1. CaLaMnNbO6 in Pc, #7: r²SCAN (remark: with a line 88% as strong at 319 cm⁻¹) position of the strongest IR band 330 cm^-1
2. AgGeInS4 in I-4, #82: r²SCAN+rVV10 (remark: with a line 93% as strong at 305 cm⁻¹) position of the strongest IR band 373 cm^-1